First-principles data

An In atom (bonded to 4 O and 1 H; to 5 O without the defect; 1.35 Å from the defect) at an O vacancy holding one H (charge -1; as H on metal; the missing O was bonded to 2 In, 1 Ga and 1 Zn; nearest metals In at 1.3 Å, In at 2.1 Å, Ga at 2.3 Å, Zn at 2.7 Å and Ga at 3.4 Å) in amorphous phase of InGaZnO4 (3 K/ps quench) was studied in r2SCAN (remark: not checked against measurements; a learned potential made the glass; metals trap two of the electrons, and in HSE06 such forms are almost never as stable as charge +1; without the cell's charged background, about 0.2 eV higher per unit of positive charge; with the core hole its sign may differ), where its initial-state In 1s binding-energy shift (relative to its element's mean in the defect-free film) equals 0.18 eV and its initial-state In 1s binding-energy shift (relative to the same atom without the defect) equals 0.18 eV.
Within r2SCAN, an In atom (with a share of the trapped electrons; neighbours O at 2.09, 2.20 and 2.27 Å; nearest metal In at 3.09 Å; 1.62 Å from the defect) at an O vacancy (charge 0; the missing O was bonded to 4 In; nearest metals In at 1.6 Å, In at 2.1 Å, In at 2.1 Å and In at 2.7 Å) in amorphous In2O3 (remark: not checked against measurements; a learned potential made the glass; it may ionize in a larger cell; with the core hole its sign may differ) is found to have an initial-state In 1s binding-energy shift (relative to its element's mean in the defect-free film) of 0.46 eV and an initial-state In 1s binding-energy shift (relative to the same atom without the defect) of 0.10 eV.
Within r2SCAN, an In atom (neighbours O at 2.06, 2.16, 2.17 and 2.21 Å; H at 1.78 Å; nearest metal Zn at 3.09 Å; 1.78 Å from the defect) at interstitial H (charge -1; as H on metal; nearest metals In at 1.8 Å, In at 2.3 Å, Zn at 2.4 Å, Zn at 3.0 Å and Zn at 3.1 Å) in amorphous multicomponent oxide with In, Ga and Zn cations in a mole ratio of 2:1:1 (remark: not checked against measurements; a learned potential made the glass; usually not the lowest form at this charge; without the cell's charged background, about 0.2 eV higher per unit of positive charge; with the core hole its sign may differ) is found to have an initial-state In 1s binding-energy shift (relative to its element's mean in the defect-free film) of 0.12 eV and an initial-state In 1s binding-energy shift (relative to the same atom without the defect) of -0.32 eV.
An In atom (bonded to 6 O; 3.81 Å from the defect) at interstitial H (charge +1; as a hydroxyl; nearest metals In at 2.6 Å, In at 2.6 Å, Ga at 2.7 Å, In at 3.1 Å and Zn at 3.2 Å) in amorphous multicomponent oxide with In, Ga and Zn cations in a mole ratio of 10:1:1 was studied in r2SCAN (remark: not checked against measurements; a learned potential made the glass; without the cell's charged background, about 0.2 eV higher per unit of positive charge; with the core hole its sign may differ), where its initial-state In 1s binding-energy shift (relative to its element's mean in the defect-free film) equals 0.00 eV and its initial-state In 1s binding-energy shift (relative to the same atom without the defect) equals 0.03 eV.